First-principles data

Within r2SCAN meta-GGA, Fe₂NiGaN (P4/mmm) is found to have a bulk resistivity times mean free path along the axis where the product is largest of 48.4 ×10⁻¹⁶ Ω m².
Rb₃KAu₂H₆ (P3̄m1) was studied in r2SCAN shifted to the HSE06 gap, where its n⊥c (λ = 589 nm) equals 1.97 and its index of refraction for c-polarized light (589 nm) equals 1.82.
Sr2AcPaN4 (P2/m) was studied in r2SCAN meta-GGA, where its main component Vzz of the EFG tensor at Ac equals -50.1 ×10²¹ V/m², its quadrupole asymmetry parameter for actinium equals 0.96, its main component Vzz of the EFG tensor at Pa equals 34.6 ×10²¹ V/m² and its quadrupole asymmetry parameter for protactinium equals 0.33.
Within r2SCAN meta-GGA, Ti₃TaCo₂ (P4/mmm) is found to have a bulk modulus of 159 GPa.
Within r2SCAN meta-GGA, Ba4Ru3TaO12 (R-3m) is found to have an electron effective mass for density of states calculations of 7.8 m_e, an electron effective density of states (Nc) at 300 K of 5.4e+20 cm⁻³, a ΔE to next CB (same spin) of 0.04 eV, a hole mass of 7.2 m_e, a density of states effective mass of holes of 7.8 m_e and a valence-band effective DOS at 300 K of 5.5e+20 cm⁻³.
Within r2SCAN+rVV10, MgAl₂TeSe₃ (P1) is found to have a modulus of elasticity in shear of 19.9 GPa, an E-modulus of 50.9 GPa, a Poisson's ratio (μ) of 0.28, a ρ of 3.90 g/cc, an incompressibility K of 37.6 GPa and a universal elastic anisotropy index of 1.4.
Ni2Pt2SnSi (P4mm) was studied in r2SCAN meta-GGA, where its distance between the nearest nickel and silicon atoms equals 2.29 angstrom, its distance between the nearest platinum and silicon atoms equals 2.32 angstrom and its distance between the nearest nickel and tin atoms equals 2.57 angstrom.
Within r2SCAN meta-GGA, BaCe2ZnS5 (I4/mcm) is found to have a centroid of the occupied Zn 3d PDOS (E_VBM = 0) of -7.57 eV, a 3p orbital population per S atom (occupied states) of 4.9 and a centroid of the occupied S 3p PDOS (E_VBM = 0) of -3.12 eV.
Within r2SCAN meta-GGA, CoRuP (P4/nmm) is found to have a 3d orbital population per Co atom (occupied states) of 7.9, a DOS-weighted average of E − EF over occupied Co 3d states of -2.54 eV, a 4d orbital population per Ru atom (occupied states) of 7.2, a DOS-weighted average of E − EF over occupied Ru 4d states of -2.91 eV, a 3p orbital population per P atom (occupied states) of 3.5 and a DOS-weighted average of E − EF over occupied P 3p states of -5.89 eV.
Nb₆RuPd (I4/mmm) was studied in r2SCAN meta-GGA, where its Im ε_inter at ħω = 0.5 eV equals 94, its Im ε_inter at ħω = 0.75 eV equals 95, its Im ε_inter at ħω = 1 eV equals 70, its Im ε_inter at ħω = 1.25 eV equals 61, its Im ε_inter at ħω = 1.5 eV equals 51 and its Im ε_inter at ħω = 2 eV equals 32.
CuMnRhO₆ (P3̄1c) was studied in r2SCAN meta-GGA, where its E_f equals -1.03 eV/atom.
NaLiGa₂Cl₈ (I4̄m2) was studied in r2SCAN+rVV10, where its E_f equals -1.62 eV/atom.
Within r2SCAN meta-GGA, LaAu₅Ga₂ (Immm) is found to have an Im ε_inter at ħω = 0.5 eV of 72, an Im ε_inter at ħω = 0.75 eV of 61, an Im ε_inter at ħω = 1 eV of 49, an Im ε_inter at ħω = 1.25 eV of 33, an Im ε_inter at ħω = 1.5 eV of 26 and an Im ε_inter at ħω = 2 eV of 16.
RbHg₂F₈ (C2/m) was studied in r2SCAN+rVV10, where its Hg-projected spin moment magnitude from a calculation with spin-orbit coupling equals 0.17 μB and its net spin moment with SOC equals 0.99 μB per formula unit.
Within r2SCAN meta-GGA, K₃AcU₂O₉ (P3̄m1) is found to have an energy separation between the two highest valence bands of 0.00 eV.
In₁₂Sn₆Bi (R3̄m) was studied in r2SCAN meta-GGA, where its average Bader charge of In equals 0.12 e, its average Bader charge of Sn equals -0.17 e and its average Bader charge of Bi equals -0.38 e.
Within r2SCAN meta-GGA, ZnGa₄Sn (P6/mmm) is found to have a Ga NQCC (absolute value) of 22.6 MHz, a highest-frequency Ga NQR line of 11.3 MHz, a main component Vzz of the EFG tensor at Sn of 5.29 ×10²¹ V/m² and a quadrupole asymmetry parameter for tin of 0.00.
Within r2SCAN meta-GGA, Y₄Si₂C (C2/m) is found to have a 4d orbital population per Y atom (occupied states) of 2.0, a 3p orbital population per Si atom (occupied states) of 3.1, a DOS-weighted average of E − EF over occupied Si 3p states of -2.50 eV, a 2p orbital population per C atom (occupied states) of 3.3 and a DOS-weighted average of E − EF over occupied C 2p states of -1.96 eV.
Within r2SCAN+rVV10, Na₃GdI₃Br₃ (R3) is found to have a mean atoms-in-molecules (AIM) basin volume for Na of 9.9 Å³, a mean atoms-in-molecules (AIM) basin volume for Gd of 17.8 Å³, a mean atoms-in-molecules (AIM) basin volume for I of 52.2 Å³ and a mean atoms-in-molecules (AIM) basin volume for Br of 43.7 Å³.
SrTi4N6 (Cmcm) was studied in HSE06 hybrid DFT, where its computed Eg (direct) equals 1.39 eV and its computed Eg^SOC equals 1.16 eV.
La₄Ir₂Br (R3̄m) was studied in r2SCAN+rVV10, where its average Bader charge of La equals 1.24 e, its average Bader charge of Ir equals -2.05 e and its average Bader charge of Br equals -0.85 e.
Within r2SCAN+rVV10, C12H32CuLi2O18 (P1) is found to have a local magnetic moment on Cu of 0.65 μB.
Co₃GeSi₂ (P6/mmm) was studied in r2SCAN meta-GGA, where its 400–700 nm absorption cross section per volume of a sphere in water in the small-particle limit equals 20 μm²/μm³ and its 700–1350 nm absorption cross section per volume of a sphere in water in the small-particle limit equals 2.7 μm²/μm³.
Within r2SCAN meta-GGA, MgAgAl₃ (P2₁/m) is found to have a hyperbolic bandwidth of 0.00 eV and an average interband contribution to Im(ε) in the 800–2500 nm range of 72.